{"compound": "tetragonal Sr2Pd4SnSb3", "space_group": "P-4m2", "system": "neutral Sr interstitial, 30-atom cell, from the pure elements", "method": "PET-OMAD-S (machine-learned potential)", "E_form [eV]": 2.24}
{"compound": "In4GaAs5", "space_group": "I-4m2", "system": "neutral Ga-on-In antisite (site 1 of 2), 30-atom cell, from the pure elements", "method": "r2SCAN+D3(BJ)", "E_form [eV]": -0.07}
{"compound": "HfTi4NbN6", "space_group": "P4mm", "system": "neutral Ti-on-Nb antisite, 48-atom cell, from the pure elements", "method": "PET-OMat-S (machine-learned potential)", "E_form [eV]": -1.86}
{"compound": "tetragonal NiAl8", "space_group": "I4/mmm", "system": "neutral antisite Ni on the Al sublattice (next to 11 Al and 1 Ni), 27-atom cell, Ni-rich", "method": "PBEsol", "E_form [eV]": -0.88}